Computed values

The etch step (*Si)3SiH + H2O(g) → (*Si)2SiH(OH) + *SiH (H2O breaking the Si-Si back bond) on Si(111) with one H bonded to every outermost Si atom (1.15 nm^2 surface supercell) was studied in rev-vdW-DF2//r²SCAN+rVV10 (remark: not checked against measurements), where its adsorption energy of the reactant in the initial state, negative when bound equals -0.10 eV and its energy of reaction, separated reactants to product equals 0.15 eV.